First-principles data

| Formula | Space group | Case | Method | Remark | Result |
|---|---|---|---|---|---|
| amorphous HfO2 surface of 6.7 OH/nm² carrying the O-MoO2Cl* product of the MoO2Cl2 step O-H* + MoO2Cl2 → O-MoO2Cl* + HCl | - | reaction MoO2Cl* + H2 → MoHO2* + HCl, A = 1.19 nm², P = 10 Pa | transition-state theory on HSE06-D3(BJ)//r2SCAN+rVV10 | not checked against measurements; no saddle was found; one patch of a glass that a learned potential made | log10(net TOF / s⁻¹) at 150 °C, without competing reactions -11.9; log10(net TOF / s⁻¹) at 250 °C, without competing reactions -9.0; log10(net TOF / s⁻¹) at 350 °C, without competing reactions -7.0; log10(net TOF / s⁻¹) at 450 °C, without competing reactions -5.5 |
| a free-standing (010) film of 3 cation layers cut from polar orthorhombic (Pca21) Hf0.5Zr0.5O2 | - | polar axis c, Hf and Zr in alternate planes, bare | r2SCAN+rVV10 | not checked against measurements; it may have no barrier to the lower form; only metastable | projection of the mid-slab polar displacement onto its bulk direction, normalized by the bulk magnitude 86 %; magnitude of the lateral cation–anion polar displacement at the film's mid-thickness 0.255 Å; abs. OOP polar displacement, cations vs. anions, film center 0.002 Å |
| partially F-substituted Si(111):H (one H per top Si atom, 0.9 H nm⁻² exchanged for F) | - | reaction H(surface) + 1/2 F2(g) → F(surface) + 1/2 H2(g), periodic surface cell, 1.15 nm² in area | HSE06//r2SCAN+rVV10 | r2SCAN+rVV10 missed its lab check on metals | integral reaction energy at this coverage, averaged from zero coverage -3.73 eV |
| I in place of one W atom 3.1 Å below the W(100) surface | - | - | rev-vdW-DF2 | this method missed its lab check on pure metals | formation energy of substitutional I on the W site relative to HI(g) − 1/2 H2(g) and W(s) 4.52 eV; segregation energy relative to the equivalent site 4.6 Å below the surface (negative if this site is favored) -0.63 eV |
| single Ru atom adsorbed on the Cu(110) surface at a biaxial tensile strain of 3% | - | - | transition-state theory on r2SCAN+rVV10 | not checked against measurements; the adatom is metastable, as it's lower once it enters or rearranges the surface | single-path hopping rate in the second most favorable direction at 25 °C 3.3e-18 s⁻¹; single-path hopping rate in the second most favorable direction at 100 °C 3.5e-12 s⁻¹; single-path hopping rate in the second most favorable direction at 250 °C 2.6e-05 s⁻¹; single-path hopping rate in the second most favorable direction at 400 °C 0.16 s⁻¹ |
| dissociation of adsorbed SiH3OCH3 into adsorbed CH3O and SiH3 on the Si-terminated NbSi2(10-12) surface | - | - | harmonic transition-state theory on RPBE//rev-vdW-DF2 | the barrier may be too low, as DFT didn't follow the whole path | log10(k_1/s⁻¹), forward step, T = 200 °C 10.8; log10(k_1/s⁻¹), forward step, T = 300 °C 11.3; log10(k_1/s⁻¹), forward step, T = 400 °C 11.6; log10 of the reverse rate coefficient in s⁻¹ per surface site at 300 °C, for unit coverages of the reacting species 6.6; log10 of the reactive sticking coefficient at 300 °C -4.9 |
| F/RhAl(110) adlayer system with atomic F on the mixed Al/Rh termination | - | slab area 1.01 × 10⁻¹⁴ cm² per cell | rev-vdW-DF2 | - | work function of the adsorbate-covered surface at 7.9 per nm² 6.68 eV; Δq_Bader per adsorbate (mean, negative for electron gain) at 7.9 nm⁻² -0.83 e |
| defective WZ GaN ([V_cation] = 2.08% of cation sites, [V_N] = 2.08% of N sites, mutually compensating) | - | lowest unconstrained ferroelectric switching pathway identified for 48 f.u., Ga47N47 supercell, zero external stress | HSE06 on r2SCAN+rVV10 geometries | not checked against measurements | barrier height for polarization switching 94.0 meV per formula unit |
| polar Pca2₁ phase of Hf0.5Zr0.5O2 with 3.12 cat.% Mg and compensating vacancies on 1.56% of O sites | - | (001) film, ε_xx = ε_yy = 0%, single SQS cell (Zr16Hf15MgO63) | HSE06 on r2SCAN+rVV10 geometries | not checked against measurements | theoretical E_gap (counting any defect levels) 5.26 eV |
| Al3Nb | No. 139 | tetragonal D0_22, Nb excess of 0.2 at.% | RPBE + transition-state theory with r2SCAN vibrations | the same calculation in r2SCAN missed its lab check on diffusion in compounds; leaves out a mechanism that could be faster; a lower path may exist | activation energy for net-transport (non-tracer) diffusion of Al in the basal plane at 300 °C 2.25 eV; log10 D of Al (D in cm²/s, net transport, not tracer) at 100 °C, perpendicular to the c axis -32.1; log10 D of Al (D in cm²/s, net transport, not tracer) at 300 °C, perpendicular to the c axis -21.6; log10 D of Al (D in cm²/s, net transport, not tracer) at 400 °C, perpendicular to the c axis -18.6 |
| amorphous InGaO_x (In/Ga = 1/1) | - | O atom (neighbours Ga at 1.88 Å (which has 5 O), Ga at 1.89 Å (4 O), In at 2.17 Å (5 O)), pristine structure from quench run 1, 1 eV line broadening, absolute energy scale set by the measured peak of ZnO | r2SCAN with half a core hole | such values missed their lab check; a learned potential made the glass | photon energy at which the O K-edge absorption cross section first reaches 0.25 Mb 532.13 eV; O K-edge absorption centroid position in the 528–548 eV window 539.22 eV; O K-edge XANES peak energy (peak 1 of 5) 535.1 eV; energy of the 2nd of 5 maxima in the oxygen K-edge X-ray absorption spectrum 538.2 eV; position of the 3rd of 5 oxygen K-edge X-ray absorption peaks 539.9 eV; energy of the 4th of 5 peaks in the oxygen K-edge X-ray absorption spectrum 544.2 eV |
| a-InGaZnO4 (cooling rate 3 K/ps) | - | O atom (bonded to 1 In, 1 Ga and 1 Zn; 2.69 Å from the defect) at interstitial H (charge -1; as H on metal; nearest metals Ga at 1.6 Å, Zn at 1.8 Å, Zn at 2.5 Å, Ga at 2.6 Å and Zn at 2.7 Å) | r2SCAN | such values missed their lab check; a learned potential made the glass; usually not the lowest form at this charge | ¹⁷O C_Q 4.43 MHz; EFG asymmetry parameter η 0.79 |
| tetragonal BaO3Ti | No. 99 | Zn_{Ti} center | r2SCAN | the perfect host is probably unstable at 0 K | unpaired electron count at charge 0 0.0; unpaired electron count at charge -1 1; unpaired electron count at charge -2 0.0 |
| SrPt3Al2 | P6/mmm | r2SCAN structure | PBEsol | - | G/A (ballistic) across (0001) 0.734 ×10¹⁵ S/m²; G/A (ballistic) across (10-10) 0.262 ×10¹⁵ S/m²; G/A (ballistic) across (11-20) 0.275 ×10¹⁵ S/m²; G/A (ballistic) across (10-11) 0.625 ×10¹⁵ S/m² |
| CH3CHCH2* → CH3CHCH* + H* on Ir(111) | - | - | rev-vdW-DF2 | - | stretched C-H bond length in the TS geometry (bond breaking) 1.49 Å; abs(ν_imag) at the TS, rigid slab 684 cm⁻¹; Q_ads^TS (Bader, net) -0.13 e; ΔE_ZPE‡ for the forward reaction -0.14 eV |
| gas-phase dissociation AlMe(hfac)⁻ → AlMe + hfac⁻ | - | hfac: hexafluoroacetylacetonato | ωB97M-V//ωB97X-D3(BJ) | not checked against measurements; a ground state's spin is unsure | ΔE of dissociation at 0 K 2.65 eV |